{"compound": "SnInTe", "space_group": "R-3m, No. 166", "method": "optPBE-vdW", "remark": "doubtful: the k-points may have missed a band edge, or a crossing of bands", "calculated E_gap [eV]": 0.2}
{"compound": "Ba5Sb2OTe", "space_group": "P4/mmm", "method": "DFT (r2SCAN)", "arithmetic mean of the Voigt and Reuss shear moduli [GPa]": 20.08, "Young's modulus (Voigt–Reuss–Hill average) [GPa]": 50.46, "C11 [GPa]": 68.28, "C12 [GPa]": 20.29, "C13 [GPa]": 18.29}
{"compound": "CuNCO", "space_group": "Cm, No. 8", "method": "revTPSS", "m_e* [m_e]": 1.45}
{"compound": "Cu5Sn", "space_group": "Cmmm", "method": "DFT (r2SCAN)", "unit cell dimension a [Å]": 3.831, "b-axis lattice constant [Å]": 10.85, "lattice parameter c [Å]": 3.804, "theoretical density [g/cc]": 9.164, "average nearest-neighbour interatomic distance [Å]": 2.567, "minimum distance from Sn to its nearest neighbors [Å]": 2.681}
{"compound": "Zn3HgBeSe5", "space_group": "C222, No. 21", "system": "C2 order with 40% unlike pairs", "method": "HSE12", "remark": "doubtful: it includes the strain energy of another functional's geometry", "E − E(Imm2 order, 40% unlike pairs) [meV atom⁻¹]": 1.620}
{"compound": "MoWSi4", "space_group": "P4/nmm", "method": "AM05", "density of states within about 0.4 eV of the Fermi energy [states/eV per atom]": 0.112}
{"compound": "brookite titania", "system": "+1.8% shear strain between [001] and [100]", "method": "DFT (r2SCAN)", "calculated direct band gap [eV]": 2.681, "observed": "unstrained TiO2 (brookite, Pbca): band gap 3.23 eV"}
{"compound": "Pb2AcNaS4", "space_group": "Cccm, No. 66", "method": "DFT-PBEsol", "remark": "doubtful", "hole effective mass m_h* harmonically averaged over directions [m_e]": 1.066}
{"compound": "IrRuO4", "space_group": "Pmn2_1, No. 31", "system": "-1.2% biaxial strain in the (001) plane", "method": "DFT-PBEsol", "average volume per atom [Å^3/atom]": 10}
{"compound": "Nb11Hf", "space_group": "Immm, No. 71", "method": "MACE-MPA-0 (machine-learned potential)", "average volume per atom [Å^3/atom]": 19}
{"compound": "NiCrW", "space_group": "Imma, No. 74", "system": "-2% biaxial strain in the (010) plane", "method": "optPBE-vdW", "density of states within about 0.2 eV of the Fermi energy [states/eV per atom]": 1.145, "strain energy [meV atom⁻¹]": 13.02, "average in-plane normal stress (+ tensile, − compressive) [GPa]": -8.391}
{"compound": "W3TaSi8", "space_group": "C2/m, No. 12", "system": "+3.6% shear strain between [001] and [010]", "method": "DFT (r2SCAN)", "average nearest-neighbour interatomic distance [Å]": 2.592, "minimum distance from Ta to its nearest neighbors [Å]": 2.614, "maximum distance from Ta to its first-shell neighbors [Å]": 2.672}